Simulation summary

PET-MAD-S 1.6 (machine-learned potential) predicts that a neutral S vacancy (next to 1 Mo and 2 W) in W2TiMoS8 [Pmm2] (24-atom cell, from the pure elements) (remark: doubtful: it includes the strain energy of another functional's geometry) has a formation energy of 3.45 eV.

DD-RSH-CAM gives V substituting for Cd in CdAs2 [I4122] (1 in 16) (remark: doubtful) a calculated max. energy gap near EF of 0.835 eV. Experimentally, undoped CdAs2 (tetragonal, I4122) has a band gap of 1.0 eV.

DFT-HSE06 predicts that the (001) facet of alpha-spodumene (LiAlSi₂O₆) (9.8 Å film) has a calculated bandgap energy of 5.00 eV.

SevenNet-0+D3(BJ) (machine-learned potential) predicts that a sulfur-for-selenium substitution (SSe) in ordered Sb₂Se₀.₅Te₂.₅ [R3m, No. 160] (1 in 4) has a ΔE_sub of 0.06 eV.

r2SCAN+rVV10+SOC gives Ag substituting for Mg (next to 8 Mg and 6 Zn) in Mg4Zn3 [R-3] (1 in 16) an electronic density of states near the Fermi level (within about 0.4 eV) of 0.275 states/eV per atom.

r2SCAN+SOC predicts that BaCuMnSe₃ [Cmcm, No. 63] has a net spin moment of 0.67 Bohr magnetons per atom.

DFT-r2SCAN gives MgScPd6 [P4/mmm] a mean atomic volume of 15.5 Å3/atom.

SevenNet-l3i5 (machine-learned potential) predicts that an antimony-for-copper substitution (SbCu) in cuprite (Cu₂O) (1 in 16) has a ΔE_sub of -0.30 eV.

DFT-HSE06 predicts that Rb₂Pt₃Se₄ [Fmmm, No. 69] has a calculated max. energy gap near EF of 1.971 eV and a calculated energy gap between occupied and unoccupied states of 1.971 eV.

DFT (LDA) predicts that a lead-for-gallium substitution (PbGa) in La₄GaSn₃ [Pmm2, No. 25] (1 in 4) (remark: doubtful: it includes the strain energy of another functional's geometry) has a ΔE_sub of -0.29 eV.

DFT-HSE06 gives BaV₂MoO₈ [C2/m, No. 12] (remark: doubtful) a maximum spin magnetic moment on a single atom of 1.458 μ_B.

HSE12s predicts that the La₃Mn₂N₅(010) surface [Immm, No. 71] (5.6 Å film) (remark: not the ground state) has a net spin moment of 0.68 Bohr magnetons per atom.